Ca3Sn (P63/mmc); r2SCAN meta-GGA; E_form -0.52 eV/atom
LiYHf2N4 (Cmcm); r2SCAN meta-GGA; E_form -1.77 eV/atom